Calculated properties

Q: What does MACE-MPA-0 (machine-learned potential) give for hexagonal IrMn₅ (P6̄2m)?
A: The shear modulus (Hill average) is 93.02 GPa, the Young's modulus (Hill average) is 237.9 GPa, the elastic constant C11 is 346.5 GPa, the elastic constant C12 is 138.0 GPa, the elastic constant C13 is 75.39 GPa and the elastic constant C33 is 348.7 GPa.